DFT results

crystal  case  theory  remark  result
isolated neutral Cr–Ag atom pair  lowest-energy state found, separate α and β spatial orbitals  scalar-relativistic r2SCAN  -  net number of unpaired spins (0.3 Å apart) 1; net number of unpaired spins (0.35 Å apart) 3; net number of unpaired spins (0.4 Å apart) 3; net number of unpaired spins (0.45 Å apart) 3; net number of unpaired spins (0.5 Å apart) 3; net number of unpaired spins (0.6 Å apart) 1
surface reaction CH₃C(CH)N_ads → CH₂C(CH)N_ads + H_ads on single-crystal Mo(111)  -  optB88-vdW//rev-vdW-DF2  the same calculation in rev-vdW-DF2 missed its lab check  activation barrier from the adsorbed reactant 1.01 eV